Computed values

According to r2SCAN+rVV10, F-adsorbed Ag(100) (θ = 3.0 F/nm², initially adsorbate-free surface) (1.33 nm² cell) has a mean Bader charge of added F bonded to 4 Ag of -0.73 e and a r(F-Ag), average bond length for added F atoms bonded to 4 Ag of 2.391 angstrom.

At the rev-vdW-DF2 level, an ordered monolayer of the amine C4H11N (R-NH2 → RNH2*, R = butyl) on bare rutile TiO2(110) (2.61 molecules per nm², 1 per cell) (remark: sensitive to the slab's thickness) shows a N$_{gauche}$ in the tails of 0 per cell, an avg. no. of bonds to substrate of 1 per molecule and a molecule–substrate bond length d(N–Ti) of 2.27 angstrom.

According to hybrid DFT (HSE06), a substitutional Si impurity at the Te site in ordered Mg$_{0.75}$Cd$_{0.25}$Te in P-43m, cubic (an ordered alloy) has a ZPL (h⁺ capture at q = -1) of 1.38 eV, a relaxation energy for hole capture in charge state -1 of 0.49 eV, a mean phonon energy ħω for hole capture at q = -1 of 25 meV, a S (Huang–Rhys, lower bound) for h⁺ capture at q = -1 of 19.4, a classical activation barrier to radiationless hole capture at a centre of charge -1 of 0.41 eV and an emission peak energy for radiative hole capture in charge state -1 of 0.89 eV.

At the RPBE//rev-vdW-DF2 level, Ir(cyclo-CCHCHCHCH)* → Ir* + cyclo-CCHCHCHCH* on Ir(100) (remark: this method puts whole depositions too far uphill; an adsorbate's ring lies on the surface, and has nearly left its metal) shows a ΔE$_{rxn}$ (species adsorbed separately) of 0.14 eV.

At the r2SCAN+rVV10 level, the band of the Si-O stretch of OH bonded to Si (mixed with the bend of OH bonded to Si; motion of the slab's own bonds; 5 modes per cell) at the reacting site after the step Ta-O-H* + HfCl4 → Ta-O-HfCl3* + HCl (earlier: TaCl5 binds at O-H and loses Cl as HCl, then H2O replaces the grafted group's Cl with OH, releasing HCl (four times)) on (101) surface of α-cristobalite SiO$_{2}$ with 4.9 Q³ silanols/nm² (1.6 nm² cell) (remark: not checked against measurements; the product may have lower forms) shows a per-cell infrared absorption intensity for light polarized normal to the surface of 230 km/mol.

At the DFT (r2SCAN) level, a substitutional As impurity at the N site next to a substitutional Ca impurity at the Ga site in wurtzite GaN in P6$_{3}$mc, hexagonal (in its lowest form at each charge) (remark: not checked against measurements) shows a ΔV$_{rel}$ (q = +1, E$_{F}$ = E$_{V}$) of 26.2 Å3, a trace of the relaxation volume tensor for q = +1, E$_{F}$ at the CBM of 31.9 Å3, a formation energy shift per percent of tensile biaxial (001) strain, q = +1, at E$_{F}$ = E$_{V}$ of -465 meV/%, a lowest slope of formation energy vs. tensile strain among defect orientations, uniaxial stress along [100], charge +1, Fermi level at the valence band maximum of -247 meV/% and a maximum strain derivative of the defect formation energy over orientations, uniaxial tension along [100], charge state +1, Fermi level at the VBM of -32 meV/%.

At the DFT (LDA) level, polar orthorhombic (Pca21) ZrO$_{2}$ with La on 6.25% of the cation sites and compensating vacancies on 1.56% of the O sites ((111) film at -1% biaxial strain, one quasi-random Zr30La2O63 cell, uniform polarization reversal with the polar and spacer layers swapping roles) (remark: not checked against measurements) shows a ferroelectric switching barrier of 30.5 meV per formula unit, an energy of the switched state referenced to the as-built state, dopants staying on the same sites of 28.2 meV per formula unit and a half of the polarisation reversal 2P_s along the c-axis of 47.1 μC/cm2.

At the DFT (r2SCAN) level, an O atom (bonded to 2 In and 1 Ga; 3.37 Å from the defect) at an O vacancy (charge 0; the missing O was bonded to 1 In, 2 Ga and 1 Zn; nearest metals In at 1.6 Å, Ga at 1.6 Å, Ga at 2.7 Å, Zn at 3.1 Å and Ga at 3.2 Å) in amorphous In-Ga-Zn oxide (In:Ga:Zn = 3:2:1) (remark: such values missed their lab check; a learned potential made the glass; the structure isn't a minimum in HSE06) shows an electric quadrupole coupling constant C_Q of the O-17 nucleus of 3.95 MHz and an asymmetry η$_{Q}$ of the quadrupole coupling tensor of 0.58.